DFT results

At the PW91 level, MnP-type nickel monosilicide (space group No. 62) shows an electronic DOS in a window of about ±0.4 eV centered on the Fermi energy of 0.267 states/eV per atom.

At the WC level, Mg₄Ag₃Au (space group No. 229) shows an electronic DOS in a window of about ±0.4 eV centered on the Fermi energy of 0.289 states/eV per atom.

According to PBE, a neutral Ag interstitial in silver arsenide (space group No. 194) (supercell of 24 atoms) has an electronic DOS in a window of about ±0.4 eV centered on the Fermi energy of 0.276 states/eV per atom.

At the optB88-vdW level, Te₅S₃ (space group No. 221) shows an electronic DOS in a window of about ±0.4 eV centered on the Fermi energy of 0.606 states/eV per atom and a frequency of the highest optical mode at Γ in the computed cell of 210.7 1/cm.

At the PBEsol level, CeRu₂Si₂ (space group No. 139) (remark: doubtful) shows an electronic DOS in a window of about ±0.4 eV centered on the Fermi energy of 1.319 states/eV per atom.

At the r²SCAN level, Ta₃VSe₈ (space group No. 12) shows an electronic DOS in a window of about ±0.4 eV centered on the Fermi energy of 0.401 states/eV per atom.

According to r²SCAN, a neutral Fe interstitial in ilmenite TiFeO₃ (space group No. 148) (supercell of 40 atoms) has an electronic DOS in a window of about ±0.4 eV centered on the Fermi energy of 0.356 states/eV per atom, a spin polarization near EF of -93.68 %, a net spin magnetic moment per cell of 34 μB and a maximum local spin moment of 3.405 μB.

At the LDA (VWN) level, ScZr₃N (space group No. 63) (remark: doubtful: the average over energy may be far from the value at the Fermi level itself, and can even change the other way) shows an electronic DOS in a window of about ±0.4 eV centered on the Fermi energy of 0.731 states/eV per atom.

At the PBEsol level, an O atom occupying a N lattice site (site 2 of 4) in Hf₃Nb₅N₈ (space group No. 25) (1 of 16 replaced) shows an electronic DOS in a window of about ±0.4 eV centered on the Fermi energy of 0.293 states/eV per atom.

According to PBEsol, the neutral N vacancy (site 1 of 2) in Hf₅CN₄ (space group No. 166) (supercell of 30 atoms) (remark: doubtful) has an electronic DOS in a window of about ±0.4 eV centered on the Fermi energy of 0.275 states/eV per atom.

At the r²SCAN level, a neutral Fe-on-Li antisite in LiFeP (space group No. 129) (supercell of 24 atoms) shows an electronic DOS in a window of about ±0.4 eV centered on the Fermi energy of 0.475 states/eV per atom, a spin polarization near EF of -42.80 %, a net spin magnetic moment per cell of 5.672 μB and a maximum local spin moment of 3.058 μB.

According to WC, Ni₄MnAl₃ (space group No. 229) (remark: not the ground state) has an electronic DOS in a window of about ±0.4 eV centered on the Fermi energy of 0.596 states/eV per atom, a spin polarization near EF of -26.28 % and a maximum local spin moment of 3.113 μB.

According to rev-vdW-DF2, NbMoSe3Te (space group P3m1) has an electronic DOS in a window of about ±0.4 eV centered on the Fermi energy of 0.477 states/eV per atom.

At the BLYP level, the neutral Hg vacancy in Mg₆HgSn (space group No. 123) (supercell of 32 atoms) shows an electronic DOS in a window of about ±0.4 eV centered on the Fermi energy of 0.384 states/eV per atom.

At the vdW-DF-C09 level, IrPtSi₂ (space group No. 26) shows an electronic DOS in a window of about ±0.4 eV centered on the Fermi energy of 0.173 states/eV per atom.

At the PBEsol level, the neutral Mo vacancy in La₂TiMoN₄ (space group No. 187) (supercell of 32 atoms) shows an electronic DOS in a window of about ±0.4 eV centered on the Fermi energy of 0.362 states/eV per atom.

According to r²SCAN, WTi3C4 (space group R-3m) has an electronic DOS in a window of about ±0.4 eV centered on the Fermi energy of 0.259 states/eV per atom.

According to PBEsol, Pt3CoSi4 (space group Cm) has an electronic DOS in a window of about ±0.4 eV centered on the Fermi energy of 0.256 states/eV per atom.

According to r2SCAN+rVV10, W14TaMo (space group I-42m) has an electronic DOS in a window of about ±0.4 eV centered on the Fermi energy of 0.390 states/eV per atom.

At the r²SCAN level, ordered Hf₀.₄Ti₀.₆C (space group No. 166) shows an electronic DOS in a window of about ±0.4 eV centered on the Fermi energy of 0.141 states/eV per atom.

At the PBE level, a P atom occupying a S lattice site (site 3 of 3) in ordered Hf₀.₂Ti₀.₈S₀.₆Se₁.₄ (space group No. 156) (16.7% P doping) shows an electronic DOS in a window of about ±0.4 eV centered on the Fermi energy of 0.311 states/eV per atom.

According to PBE, GaAlNAs (space group No. 156) has an electronic DOS in a window of about ±0.4 eV centered on the Fermi energy of 0.110 states/eV per atom.

At the PBE level, a neutral Ta-on-Ti antisite in TiTaAlC (space group No. 186) (supercell of 32 atoms) shows an electronic DOS in a window of about ±0.4 eV centered on the Fermi energy of 0.343 states/eV per atom.

At the PBEsol level, Ti₃Fe₅ (space group No. 229) shows an electronic DOS in a window of about ±0.4 eV centered on the Fermi energy of 0.679 states/eV per atom, a spin polarization near EF of 20.32 %, a maximum local spin moment of 2.477 μB, a Voigt–Reuss–Hill shear modulus of 99.41 GPa, an E_Hill of 257.5 GPa and a C11 of 353.4 GPa.

According to rSCAN, a Zn atom occupying an Al lattice site (site 2 of 3) in D023 zirconium trialuminide (space group No. 139) (3.33% Zn doping) has an electronic DOS in a window of about ±0.4 eV centered on the Fermi energy of 0.258 states/eV per atom.

According to r2SCAN+SOC, Sb substituting for Si (next to 3 Ge, 5 Mo and 2 Si) in Mo3GeSi5 (space group Fmm2) (1 in 15) has an electronic DOS in a window of about ±0.4 eV centered on the Fermi energy of 0.158 states/eV per atom.

At the PW91 level, α-tin (space group No. 227) shows an electronic DOS in a window of about ±0.4 eV centered on the Fermi energy of 0.111 states/eV per atom.

At the LDA level, Bi substituting for Si in HfNi2Si2 (space group I4/mmm) (1 in 10) shows an electronic DOS in a window of about ±0.4 eV centered on the Fermi energy of 0.486 states/eV per atom.

At the TPSS level, LaY (space group No. 187) shows an electronic DOS in a window of about ±0.4 eV centered on the Fermi energy of 1.640 states/eV per atom.

At the r²SCAN level, LaPd₂As₂ (space group No. 69) shows an electronic DOS in a window of about ±0.4 eV centered on the Fermi energy of 0.318 states/eV per atom.

At the PBE level, a Si atom occupying an Al lattice site (site 1 of 2) in Ta₃Mo₃Al₂C₄ (space group No. 156) (25% Si doping) shows an electronic DOS in a window of about ±0.4 eV centered on the Fermi energy of 0.502 states/eV per atom.

At the PBEsol level, the neutral Ta vacancy in TaIrCo₂ (space group No. 123) (supercell of 32 atoms) shows an electronic DOS in a window of about ±0.4 eV centered on the Fermi energy of 1.087 states/eV per atom.